rev-vdW-DF2 run on CHCHC(O)CHC* on Ru(0001) finished: nearest-neighbour C_ads–Ru_surf distance = 2.01 angstrom, nearest-neighbour O_ads–Ru_surf distance = 2.16 angstrom, nearest-neighbour H_ads–Ru_surf distance = 2.00 angstrom, longest C–C bond in the adsorbed species = 1.47 angstrom, longest C-H bond length in the adsorbate = 1.16 angstrom, internal C-O bond length of the adsorbate = 1.31 angstrom